## TaTiSiC3 (P3m1)
PET-OMat-S (machine-learned potential) results
second-order elastic constant C44: 42.18 GPa
Poisson's ratio (Hill): 0.325
longitudinal wave velocity of the polycrystalline aggregate: 6.417 km/s
transverse elastic wave velocity in the polycrystal: 3.268 km/s
Debye temperature derived from elastic moduli: 467.8 K

## Sr2CdAu (Amm2)
PBEsol results
density of states within about 0.2 eV of the Fermi energy: 0.679 states/eV per atom
average band velocity magnitude at EF: 4.267 10⁵ m/s
arithmetic mean of the Voigt and Reuss shear moduli: 12.76 GPa
Hill-averaged Young's modulus: 33.91 GPa
ħω_p (directional average): 3.783 eV
directionally averaged resistivity–mean free path product: 20.00 10⁻¹⁶ Ω m²